First-principles data

formation of rearranged Co(SiH3)(CO)2⁺ from Co(SiH3)(CO)3 by electron impact in the gas phase (other products: CO + 2e⁻); B2GP-PLYP-D3(BJ)//ωB97X-D3(BJ) (remark: not checked against measurements; the double hybrid and the other functionals disagree; spin-contaminated); 0 K thermochemical limit for the reaction: 10.55 eV
the gas-phase silylation In(CH3)3 + SiH4 → In(SiH3)(CH3)2 + CH4; transition-state theory with Eckart tunneling on r²SCAN-D4//ωB97X-D3(BJ) (remark: not checked against measurements); log10 of the bimolecular rate constant in cm³/(molecule·s) at 100 °C (high-pressure limit): -29.9; log10 of the bimolecular rate constant in cm³/(molecule·s) at 200 °C (high-pressure limit): -26.5; log10 of the bimolecular rate constant in cm³/(molecule·s) at 300 °C (high-pressure limit): -24.2; log10 of the bimolecular rate constant in cm³/(molecule·s) at 400 °C (high-pressure limit): -22.5
La interstitial in a-Si2N2O, averaged over the lowest-energy site in each cell; r²SCAN+rVV10 on r²SCAN geometries (remark: not checked against measurements; a learned potential made the glass; the guest binds to a flaw of the glass in some cells); charge-state transition level (3+/+) referenced to the VBM: 0.64 eV
Ta vacancy on the Si/Ta-terminated (110) surface of CuAl2-type Ta2Si, unreconstructed, termination with the lowest surface energy; RPBE (remark: the same calculation in r2SCAN missed its lab check on pure metals' adatoms; this ideal face wouldn't be stable in equilibrium); E_m∥, migration barrier in the [001] direction: 2.93 eV
amorphous In-Ga-Zn-O (In:Ga:Zn = 1:1:4), O atom (bonded to 4 Zn at 1.98 to 2.05 Å), defect-free, melt-quenched sample 4; r2SCAN (remark: such values missed their lab check; a learned potential made the glass); ¹⁷O C_Q: 2.06 MHz; electric-field-gradient (EFG) asymmetry η: 0.51
adsorbate-free GaAs(111)A in its (2×2) phase, neutral C atom on As's site, in-plane supercell area 1.66 nm²; r²SCAN+rVV10 (remark: this method missed its lab check; a carrier lies partly on the slab's underside); segregation energy from the sixth atomic layer to the second atomic layer (a fourfold site) (negative if favourable): 0.05 eV; segregation energy from the sixth atomic layer to the second atomic layer (a threefold site) (negative if favourable): 0.29 eV; segregation energy from the sixth to the fourth atomic layer, negative if favourable: 0.14 eV
Y3Cu4Si4 in Immm, relaxed using the r2SCAN functional, a the shortest axis and c the longest; LAK + Boltzmann transport with a constant relaxation time (remark: the same calculation in r2SCAN missed its lab check on Hall coefficients for a constant mean free path; so anisotropic that a polycrystal's value can lie far from the mean); low-field Hall coefficient R_0 for H ∥ a at T = 295 K: 3.95 ×10⁻¹⁰ m³/C; low-field ordinary Hall constant at 295 K for a field applied along the b direction (positive if hole-like): 1.17 ×10⁻¹⁰ m³/C; normal Hall coefficient at 295 K in a weak magnetic field parallel to c (negative for n-type conduction): 9.64 ×10⁻¹⁰ m³/C; low-field ordinary Hall constant at 295 K, averaged over field directions (positive if hole-like): 4.92 ×10⁻¹⁰ m³/C
D0a MoNi3, in the setting with a < b; PBEsol + Boltzmann transport (remark: the same calculation in r2SCAN missed its lab check); a-axis electron mean free path at 295 K, ρλ/ρ_ph: 4.38 nm; electron mean free path λ along b at 295 K, from the ρλ product and the phonon-limited resistivity: 4.97 nm; electron mean free path λ along c at 295 K, from the ρλ product and the phonon-limited resistivity: 4.75 nm; current-weighted electron MFP along a at 295 K: 5.22 nm; current-weighted electron mean free path along the b axis at 295 K: 5.37 nm; current-weighted electron mean free path along the c axis at 295 K: 5.93 nm